DFT results

[r²SCAN] CaHfMg₁₄ (space group P-6m2, No. 187): average QTAIM charge of Ca = 1.14 e, average QTAIM charge of Mg = 0.37 e, average QTAIM charge of Hf = -6.27 e
[r²SCAN] FO₅SeSrV (space group Pbca, No. 61): average QTAIM charge of Sr = 1.72 e, average QTAIM charge of V = 2.30 e, average QTAIM charge of Se = 2.12 e, average QTAIM charge of O = -1.07 e, average QTAIM charge of F = -0.80 e